First-principles data

Task: estimate the rev-vdW-DF2//r2SCAN+rVV10 result for the etch step (*O)2SiF2 + HCl(g) + H2O(g) → (*O)SiClF2 + *OH + H2O(g) (HCl breaking the Si-O back bond, with H2O as the proton's relay; once the site has reacted with 1 HF) on α-cristobalite SiO2(101) with 4.9 single silanols per nm² (1.63 nm² cell) (remark: not checked against measurements; a proton is already shared or passed in the adsorbed state).
Answer: total adsorption energy of both molecules before reaction, negative if bound -0.95 eV